First-principles data

Compound	Symmetry	Case	Functional	Result
WGe2	I4/mmm	(101) surface, 6.1 Å film	r2SCAN+SOC	surface energy 1.63 J m⁻²
AmP	Fm-3m	(110) surface, 8.0 Å film	r²SCAN	electronic density of states near the Fermi level (within about 0.2 eV) 1.299 states/eV per atom; spin polarisation in the vicinity of the Fermi level 99.64 %; largest local spin magnetic moment μ_spin 6.439 μ_B
UIrSn	P-62m	(10-10) surface, 6.3 Å film	r²SCAN	electronic density of states near the Fermi level (within about 0.2 eV) 0.836 states/eV per atom; spin polarisation in the vicinity of the Fermi level 64.78 %; largest local spin magnetic moment μ_spin 2.567 μ_B
MgPt2In	-	(100) film, about 8 Å thick ({110} on the underlying tetragonal axes), with Al for the outermost In	vdW-DF2	work function φ 4.19 eV
Mg3YZn3	P63/m	neutral Mg-on-Y antisite, 28-atom cell, from the pure elements	PET-OMat-S (machine-learned potential)	ΔEf 0.89 eV
Pb4SnSe2Te3	Imm2	-	HISS	me* 0.15 m_e
Ca2ZnGa7	P-4m2	neutral C interstitial, 30-atom cell	r2SCAN+SOC	electronic density of states near the Fermi level (within about 0.4 eV) 0.234 states/eV per atom
CoPdNi2	I-4m2	(100) surface, 7.1 Å film	EAM (force field)	surface energy 1.78 J m⁻²